crystal; space group; system; functional; result
HgTlF6; P-1; freestanding sheet, 2-layer stack; r2SCAN+D3(BJ); calculated E_gap 0.00 eV
PtSnS; Pca21; (100) surface, 9.2 Å film; SevenNet-0 (machine-learned potential); surface energy 0.37 J/m^2